{"compound": "Sr₂CdGeO₅", "space_group": "Pmm2", "method": "PBEsol+D3(BJ)", "calculated bandgap [eV]": 0.00}
{"compound": "scandium gold silicide ScAuSi", "space_group": "P6̄m2", "system": "(0001) in-plane biaxial strain of -1.5%", "method": "DFT-r2SCAN", "calculated bandgap [eV]": 0.00}
{"compound": "ordered Sn₀.₂₅Ge₀.₇₅", "space_group": "R3m", "system": "[0001]–[11̄00] shear strain: +3%", "method": "DFT-r2SCAN", "calculated bandgap [eV]": 0.00}
{"compound": "Ni2ZnC", "space_group": "Fm-3m", "method": "DFT-PBE", "calculated bandgap [eV]": 0.00}
{"compound": "indium gallium aluminum nitride InGaAl₂N₄", "space_group": "I4̄", "system": "at 5 GPa", "method": "GW (G₀W₀@PBE)", "calculated bandgap [eV]": 3.48}
{"compound": "ordered Mg₀.₁₂₅Zn₀.₈₇₅O", "space_group": "Pm", "system": "-1.6% axial strain in the [010] direction", "method": "HSE06+D4", "calculated bandgap [eV]": 2.64}
{"compound": "SiCO₄", "space_group": "P2", "system": "(001) in-plane biaxial strain of +1.5%", "method": "DFT-r2SCAN", "calculated bandgap [eV]": 7.13}
{"compound": "AlBN₂", "space_group": "P6̄m2", "system": "at 2 GPa", "method": "HSE06@PBE", "calculated bandgap [eV]": 3.66}